First-principles data

Q: What does r2SCAN give for an O atom (neighbours Ga at 1.82 Å (which has 4 O), Zn at 2.03 Å (3 O), In at 2.12 Å (5 O); 3.04 Å from the defect) at an O vacancy (charge +1; the missing O was bonded to 1 Ga and 2 Zn; nearest metals Ga at 1.5 Å, Zn at 1.8 Å, Zn at 2.1 Å, Zn at 3.4 Å and Ga at 3.6 Å) in low-density a-InGaZnO4 (ρ = 5.24 g/cm³) (remark: a learned potential made the glass; this form is never the stable one in HSE06)?
A: The site-projected s spin magnetisation (PAW sphere) is 0.009 electrons and the p-projected spin density integrated over the atomic PAW sphere is 0.057 electrons.